Mo monomer at a close-packed step on Cu(100) | r2SCAN+rVV10 (remark: this method missed its lab check on metal adatoms; the adatom is metastable, as it's lower once it enters or rearranges the surface) | atomic adsorption energy at the ascending step edge, relative to the free atom (negative if bound): -3.304 eV
Rh/Rh(111), single adatom at an A-type step with alternating Rh and Al edge atoms | RPBE (remark: the same calculation in r2SCAN+rVV10 missed its lab check on metal adatoms; the added element's arrangement is assumed) | atomic adsorption energy at the ascending step edge, relative to the free atom (negative if bound): -4.850 eV
Ir/Ir(111), single adatom at an A-type step with alternating Ir and Sb edge atoms | RPBE (remark: the same calculation in r2SCAN+rVV10 missed its lab check on metal adatoms; the adatom is metastable, as it's lower once it enters or rearranges the surface; the added element's arrangement is assumed) | atomic adsorption energy at the ascending step edge, relative to the free atom (negative if bound): -5.686 eV